Computed values

[GGA-PBEsol] tetragonal CoNiCu₃Al₅ (110) surface (P4mm, #99), slab thickness = 6.2 Å: electron work function = 4.76 eV
[HSE] tetragonal MgV₂O₄ (I4₁/amd, #141), Nb-on-vanadium substitution, site fraction 1/8: total spin magnetic moment of the cell = 2 Bohr magnetons, maximum local spin moment = 2.147 Bohr magnetons
[DFT-LDA] trigonal Cd₅HgSeTe₅ (P3m1, #156): calculated energy separation between the highest filled and lowest empty states = 0.000 eV
[GGA-PBEsol] WSnS₂Se₂, Te-on-Se substitution (2-fold site) in a sheet, 25% Te substitution (remark: doubtful): electron work function = 5.52 eV
[GGA-PBEsol] L12 TaCo3 (Pm-3m), Na substituting for Co, 1 in 24 (remark: doubtful): total spin magnetic moment of the cell = 1.298 Bohr magnetons
[r²SCAN] trigonal Ga₂AlN₂As (P3m1, #156): DOS near EF (about ±0.4 eV) = 0.102 states/eV per atom
[GGA-PBEsol] orthorhombic VCr₂AlB₄ (Pmmm, #47), W-on-Cr substitution, site fraction 1/8: DOS near EF (about ±0.4 eV) = 0.378 states/eV per atom
[r²SCAN] orthorhombic Pt₆Ni₅P (001) surface (Immm, #71), slab thickness = 11.5 Å: magnetic moment = 0.48 μB/atom
[r²SCAN] rhombohedral AcOH (R3̄m, #166) (remark: doubtful: it includes the strain energy of another functional's geometry): formation enthalpy = -2.39 eV atom⁻¹
[N12] CaCu2Al (P63/mmc), (10-10) surface, 3.6 Å film: electron work function = 2.84 eV
[MS1] tetragonal Hf₅MnFe₄ (P4/mmm, #123): DOS near EF (about ±0.2 eV) = 0.286 states/eV per atom
[HISS] orthorhombic Gd₃InO₆ (Cmc2₁, #36), Sn-on-In substitution, site fraction 1/4: calculated largest energy gap near the Fermi level = 2.865 eV, calculated energy separation between the highest filled and lowest empty states = 1.329 eV, maximum local spin moment = 6.942 Bohr magnetons
[r²SCAN] orthorhombic TaWN₂ (010) surface (Cmc2₁, #36), slab thickness = 8.7 Å: surface energy per unit area = 2.38 J m-2
[GGA-PBEsol] trigonal RuCu₂Al₆ (0001) surface (P3̄m1, #164), slab thickness = 10.2 Å: DOS near EF (about ±0.2 eV) = 0.472 states/eV per atom
[GGA-PBEsol] monoclinic Au₆ZnGa (C2/m, #12) (remark: doubtful): DOS near EF (about ±0.4 eV) = 0.268 states/eV per atom
[r²SCAN] La2ScIr4Ga3 (C222), Sr substituting for La, 1 in 6: substitution energy E_sub = 0.89 eV
[MACE-MPA-0 (machine-learned potential)] Sc2CuGe2 (C2/m), (010) surface, 6.0 Å film: surface energy per unit area = 1.39 J m-2
[HSE] In3Ga4As7 (R3), neutral In interstitial, 28-atom cell: calculated largest energy gap near the Fermi level = 0.890 eV, calculated energy separation between the highest filled and lowest empty states = 0.000 eV
[mBEEF] Sc2SiSe (Cmcm): DOS near EF (about ±0.2 eV) = 0.448 states/eV per atom
[DFT-LDA] tetragonal V₂WPd₁₂ (I4/m, #87) (remark: doubtful: it includes the strain energy of another functional's geometry): formation enthalpy = -0.18 eV atom⁻¹
[vdW-DF-cx] orthorhombic TaWMo₂ (010) surface (Imm2, #44), slab thickness = 9.0 Å: calculated bandgap energy = 0.00 eV
[GGA-PBEsol] tetragonal SnGe₂Si₅ (P4̄2m, #111): incompressibility = 78 GPa
[GGA-PBEsol] tetragonal MgNbPt₂ (110) surface (P4/mmm, #123), slab thickness = 10.1 Å: surface energy per unit area = 2.17 J m-2
[r²SCAN] tetragonal VNbO₄ (P4̄2₁m, #113): calculated bandgap energy = 0.24 eV
[GGA-PBEsol] tetragonal InAlSb₂ (P4̄m2, #115), neutral In-site vacancy, vs. pure elements, 32 atoms/cell (remark: doubtful): formation energy E_f = 1.97 eV
[HSE] Ga3AlAs4 (P21), Zn substituting for Ga (site 3 of 3), 1 in 12: calculated largest energy gap near the Fermi level = 0.210 eV, calculated energy separation between the highest filled and lowest empty states = 0.000 eV; vs observed: Ga0.75Al0.25As (alloy, F-43m): band gap = 1.81 eV (film, 300 K, direct, reflectivity)
[HSE] orthorhombic RbLiAg₂Br₄ (I222, #23), Au-on-Ag substitution, site fraction 1/8: calculated largest energy gap near the Fermi level = 3.029 eV, calculated energy separation between the highest filled and lowest empty states = 3.029 eV
[GAM] VTaCSe2, Br substituting for Se (next to 3 Ta) in a sheet, 25% Br: DOS near EF (about ±0.4 eV) = 0.387 states/eV per atom
[DFT-LDA] orthorhombic BiNO₄ (Aem2, #39), sheet, layer count 1 (remark: doubtful: it includes the strain energy of another functional's geometry): formation enthalpy = -0.89 eV atom⁻¹
[HSE] beta-Al2TiO5 (Cmcm), Mo substituting for Ti, 1 in 6 (remark: doubtful: differences from other cells or methods may come from unequal k-meshes, smearings or other settings): maximum local spin moment = 1.174 Bohr magnetons
[r2SCAN+SOC] InNbO4 (P2/c), (010) surface, 17.4 Å film: surface energy per unit area = 0.90 J m-2
[r²SCAN] cubic Ir₂AuTe₄ (Fd3̄m, #227), P-on-Te substitution, site fraction 1/32: substitution energy E_sub = 0.31 eV